| Compound | Symmetry | Case | Method | Result |
|---|---|---|---|---|
| tetragonal Mn<sub>4</sub>NiIr<sub>2</sub>Ga | I-4m2 | - | DFT-r2SCAN | ΔE<sub>f</sub> -0.39 eV atom⁻¹ |
| SrCa3Pb2Sn2Po6Te2 | Fmmm | (100) surface | r2SCAN+rVV10 | specific surface energy 0.51 J/m² |
| tetragonal MnSi | P4/mmm | - | PBEsol+DMFT at 600 K with a fixed double counting | spectral weight on magnetic ions normalised to the total at the poorer edge of the DMFT energy gap, assigned 0 if there is no gap or a broad band sets it 0.00 %; DMFT lasting moment m averaged over the Mn sites 1.70 μB |
| hexagonal Mn<sub>3</sub>C<sub>6</sub>N<sub>8</sub>S<sub>3</sub> | P-6 | - | r2SCAN+U+rVV10 | calculated direct gap E<sub>g</sub>^dir 1.73 eV |